Formula	System	Method	Remark	Result
SiH3(NMe2) adsorbed on Si(111), with one OH on each top Si atom	0.87 intact molecules per nm²	rev-vdW-DF2//r2SCAN+rVV10	not checked against measurements; an idealized termination	binding energy to the surface (negative if bound) -0.57 eV
chlorotrimethylsilane molecule adsorbed on the clean (100) face of NiO	0.73 intact molecules per nm²	r2SCAN+rVV10 in VASP	not checked against measurements; no Hubbard U	binding energy to the surface (negative if bound) -0.80 eV
SiMe3(OMe) adsorbed on bare monoclinic HfO2(-111)	coverage 0.76 per nm², intact	HSE06-D3//r2SCAN+rVV10	not checked against measurements	binding energy to the surface (negative if bound) -1.46 eV
SiH3N(CH3)2 adsorbed on Ru/Si-terminated CsCl-type RuSi(110) precovered with 7.2 Cl per nm²	surface cell area 0.97 nm²	optB88-vdW//rev-vdW-DF2	the same calculation in rev-vdW-DF2 missed its lab check on clean surfaces; the surface itself rearranges; the layer rearranges into a higher form than its reference, and a lower one may exist	ΔE_ads (negative for stable adsorption) -1.27 eV